Computed values

ScV₅Ge₅ (scandium vanadium germanide) in C2/m, No. 12 was studied in r²SCAN, where its volume equals 14.9 A^3/atom.
ScMgAuIn intermetallic in F-43m, No. 216 was studied in r²SCAN, where its volume equals 19.9 A^3/atom.
Zr4InSnC2 in P-6m2 was studied in r²SCAN, where its Bader partial charge averaged over Zr sites equals 1.60 e, its Bader partial charge averaged over In sites equals -0.96 e, its Bader partial charge averaged over Sn sites equals -0.99 e and its Bader partial charge averaged over C sites equals -2.23 e.
Within r²SCAN, NaPd(SO4)2 in C2/m is found to have an energy above hull (E_hull) of 2 meV per atom, an E_coh of 4.15 eV/atom and a volumetric mass density of 3.52 g/cc.
Within r²SCAN, V₂PtSi₂ (vanadium platinum silicide) in P4/mbm, No. 127 is found to have a Drude plasma energy ħΩ_p of 0.55 eV, a √⟨v_F²⟩ of 1.11 ×10⁵ m/s, a ρλ of 201 ×10⁻¹⁶ Ω m², a minimum plasma frequency of 0.50 eV, a maximum Drude plasma frequency of 0.57 eV and a figure of merit ρλ along the optimal transport axis of 197 ×10⁻¹⁶ Ω m².
BaTi₁₀O₂₀ (barium titanium oxide) in P-1, No. 2 was studied in HSE, where its maximum magnitude of the atomic-sphere moment μ(Ti) equals 0.57 μB.
Within r²SCAN, SrAg₃O₄ (strontium silver oxide) in Pm-3n, No. 223 is found to have a zz component of the Ag electric-field-gradient tensor in its principal axis system of 10.8 ×10²¹ V/m², a (V_xx − V_yy)/V_zz at the Ag site of 0.00, a zz component of the Sr electric-field-gradient tensor in its principal axis system of 0.00 ×10²¹ V/m², a zz component of the O electric-field-gradient tensor in its principal axis system of -12.9 ×10²¹ V/m², a (V_xx − V_yy)/V_zz at the O site of 0.00 and a modulus of the oxygen nuclear quadrupole coupling e²Qq/h of 8.01 MHz.
Within r²SCAN, CuInSn in C2/m is found to have a volume of 21.1 A^3/atom.
Within r²SCAN, SrCaZn₃ intermetallic in Cmcm, No. 63 is found to have a second-order elastic constant C11 of 41.4 GPa, a second-order elastic constant C12 of 27.2 GPa, a second-order elastic constant C13 of 28.7 GPa, a second-order elastic constant C22 of 57.6 GPa, a second-order elastic constant C23 of 33.4 GPa and a second-order elastic constant C33 of 64.8 GPa.
Pd₆Au₂Zn intermetallic in C2/m, No. 12 was studied in r²SCAN, where its colour parameter L* equals 83, its a* value equals 1, its b* coordinate in CIELAB colour space equals 5 and its colour coordinate C* (CIELAB) equals 5.
Within r²SCAN+rVV10, Li₃Ce₃USe₈ (lithium cerium uranium selenide) in R-3m, No. 166 is found to have a site-resolved magnetic moment (Ce) of 1.00 μB and a site-resolved magnetic moment (U) of 1.98 μB.
Within r²SCAN, MgPd₆Sb (magnesium palladium antimonide) in P4/mmm, No. 123 is found to have a Drude plasma energy ħΩ_p of 3.83 eV, a √⟨v_F²⟩ of 3.97 ×10⁵ m/s, a ρλ of 16.1 ×10⁻¹⁶ Ω m², a minimum plasma frequency of 3.78 eV, a maximum Drude plasma frequency of 3.85 eV and a figure of merit ρλ along the optimal transport axis of 15.7 ×10⁻¹⁶ Ω m².
Within r²SCAN, Sc₃Mn₂IrGe₃ (scandium manganese iridium germanide) in Amm2, No. 38 is found to have a magnetization M of 0.00 Bohr magnetons per atom.
Within r²SCAN+U, CdCrO₃ (cadmium chromium oxide) in P-1, No. 2 is found to have a net magnetization of 0.41 T.
Within r²SCAN+U, SrGaWO5 in C2/c is found to have an electron effective mass for density of states calculations of 3.7 m_0, an effective density of states in the conduction band at room temperature of 1.8e+20 per cm³, an energy separation to the next conduction band of the same spin of 0.03 eV, an effective hole mass of 2.4 m_0, an effective hole mass for density of states calculations of 7.7 m_0 and a valence-band effective DOS at room temperature of 5.4e+20 per cm³.
Within r²SCAN shifted to the HSE06 gap, Cu₂BeSiS₄ in I-42m, No. 121 is found to have an index of refraction at 589 nm for light polarized perpendicular to the c-axis of 2.56 and a c-axis refractive index at 589 nm of 2.70.